Computed values

## Sr2HfZrO6 (I4/m, #87)
GGA-PBE results
mixing enthalpy with respect to I4/mcm SrHfO3 and I4/mcm SrZrO3: 0.071 meV per atom

## Sr4HfZr3O12 (P4/m, #83)
GGA-PBE results
remark: doubtful: it includes the strain energy of another functional's geometry
mixing enthalpy with respect to I4/mcm SrHfO3 and I4/mcm SrZrO3: 0.456 meV per atom

## Sr4Hf3ZrO12 (P4/m, #83)
GGA-PBE results
remark: doubtful: it includes the strain energy of another functional's geometry
mixing enthalpy with respect to I4/mcm SrHfO3 and I4/mcm SrZrO3: 0.518 meV per atom